Computed values

Na2LaTlI6 (space group R3), under an applied pressure of 2 GPa | GGA-PBEsol (remark: without LO-TO splitting) | highest zone-center phonon frequency 177 cm⁻¹
LaGaOSe2 (space group Pbcm) | r²SCAN | mean electron effective mass 0.77 electron masses
ordered MgS0.25Te0.75 (space group R3m) | LDA (remark: doubtful: it includes the strain energy of another functional's geometry) | formation energy -0.96 eV per atom
Mg3HfTi2Ir3Ga3 (space group Imm2) | TM (remark: doubtful) | hole mass (harmonic mean over directions) 0.664 m_e
CdSnSiO5 (space group C2/c) | GGA-PBEsol | volume 12.2 Å³ per atom
Ni3In (space group I4/mmm) | GGA-PBEsol | density of states within about 0.2 eV of the Fermi level 1.378 states/eV per atom | mean Fermi velocity 1.866 10⁵ m/s | shear modulus (Hill average) 57.39 GPa | Young's modulus (Hill average) 155.6 GPa | elastic constant C11 233.2 GPa | elastic constant C12 136.1 GPa
YInSe3 (space group R3m) | rev-vdW-DF2 | hole mass (harmonic mean over directions) 0.487 m_e | shear modulus (Hill average) 17.58 GPa | Young's modulus (Hill average) 45.08 GPa | elastic constant C11 74.38 GPa | elastic constant C12 26.09 GPa
B2NP (space group R3m) | r²SCAN (remark: without LO-TO splitting) | highest zone-center phonon frequency 988 cm⁻¹